First-principles data

At the DFT-r2SCAN level, Li3MgBi2 (#122) shows a density of 5.08 g/cm³ and a states at Fermi level of 0.538 per eV per atom.